First-principles data

compound, space group, system, method, theoretical direct band gap [eV]
WMoO4, Cm, -, LDA, 1.330
AlGaIn2N4, P3m1, -, PBE0@PBE, 2.037
Pb2ScTaO6, Pmm2, -, LDA, 2.432
Cd2SSe, P3m1, "(0001) plane strained biaxially by +1%, remaining dimensions unchanged", HSE06@PBE, 1.424